scalar-relativistic r²SCAN gives an isolated pair of neutral V and Ge atoms (lowest electronic state found, spin-unrestricted) an expectation value of S² (0.6 Å apart) of 0.76, an expectation value of S² (0.7 Å apart) of 0.76, an expectation value of S² (0.8 Å apart) of 0.76, an expectation value of S² (0.9 Å apart) of 0.76, an expectation value of S² (1 Å apart) of 0.76 and an expectation value of S² (1.1 Å apart) of 3.79.
one-shot HSE06 on r²SCAN+rVV10 orbitals and geometries predicts that a slab model of the monoclinic HfO2 (-101) surface (P21/c, free-standing, 8 cation layers) (with 4 H2O taken up on each face per 35 Å² cell) (remark: the same calculation in r2SCAN+rVV10 missed its lab check) has a surface energy (mean of both faces, relative to the crystal and free H2O at 0 K) of -0.38 J/m² and an energy change from the bare film (per H2O taken up, negative if favorable) of -1.004 eV.
transition-state theory on r²SCAN+rVV10 gives one N2 molecule in amorphous-phase SiO2 (at one cell's bottleneck, in a ring of 9 Si and 9 O atoms, centred 2.23 Å from the nearest atom of the undisturbed glass, closest contact N to O 2.60 Å) (remark: not checked against measurements; a learned potential made the glass; uncertain by an order of magnitude or more) a log10 of the permeability in mol/(m s Pa) (that cell's, dilute gas, 25 °C) of -30.7, a log10 of the permeability in mol/(m s Pa) (that cell's, dilute gas, 200 °C) of -25.0, a log10 of the permeability in mol/(m s Pa) (that cell's, dilute gas, 400 °C) of -22.0 and a log10 of the permeability in mol/(m s Pa) (that cell's, dilute gas, 900 °C) of -18.8.
r²SCAN+rVV10 gives one Ga atom on a freestanding ML h-BN membrane with a single N-site vacancy (V_N) (remark: this method missed its lab check) a binding energy (at its deepest site, against the free atom, positive if bound) of 2.09 eV, an energy relative to the free atom (at the transition state for passing through) of 1.30 eV, an energy relative to bulk Ga (at its deepest site) of 0.94 eV, an energy relative to bulk Ga (at the transition state for passing through) of 4.33 eV, an energy relative to an adatom on the pristine sheet (at its deepest site) of -1.77 eV and an energy relative to an adatom on the pristine sheet (at the transition state for passing through) of 1.63 eV.
r²SCAN gives 3C-gallium monophosphide a distance from Ga to P (the 4 nearest P) of 2.37 Å and a stretching force constant between Ga and P (the 4 nearest P) of 6.4 eV/Å².
rev-vdW-DF2 predicts that MoF5 on Si-terminated Mo5Si3(110) (remark: some starts fell apart, so it may be short-lived) has a shortest bond from adsorbate Mo to surface Mo of 2.39 Å, a shortest bond from adsorbate Mo to surface Si of 2.99 Å, a shortest bond from adsorbate F to surface Mo of 2.15 Å, a shortest bond from adsorbate F to surface Si of 1.72 Å and a longest Mo-F bond length within the adsorbate of 2.29 Å.
transition-state theory on ωB97M-V//r²SCAN+rVV10 predicts that the reaction O-H* + HfCp(OMe)3 → O-Hf(C5H5)(OMe)2* + MeOH (HfCp(OMe)3 = (cyclopentadienyl)trimethoxohafnium) on amorphous WO3 with an OH density of 4.1 nm⁻², as a model of native W oxide (1.46 nm² cell, gas at 10 Pa) (remark: r2SCAN+rVV10 missed its lab check on sticking probabilities; a structure isn't fully relaxed; an upper limit; no saddle was found; one patch of a glass that a learned potential made; the adsorbed molecule has a nearly broken bond) has a log10 of the net rate per site in s⁻¹, ignoring competing reactions (150 °C) of 4.1, a log10 of the net rate per site in s⁻¹, ignoring competing reactions (250 °C) of 4.1, a log10 of the net rate per site in s⁻¹, ignoring competing reactions (350 °C) of 4.1 and a log10 of the net rate per site in s⁻¹, ignoring competing reactions (450 °C) of 4.0.
DD-r²SCAN predicts that interstitial Rh in beta-Si3N4 [P63/m] (net spin 1 μB at charge -2 and 0 μB at charge -3) (remark: one charge is never the lowest (negative U); the same atoms are lower as another defect; such values missed their lab check) has a vertical emission energy if radiative (electron capture at charge -2) of 0.48 eV, a vertical photoionization energy (electron release from charge -3) of 2.89 eV, a vertical emission energy if radiative (hole capture at charge -3) of 4.06 eV and a vertical photoionization energy (hole release from charge -2) of 6.48 eV.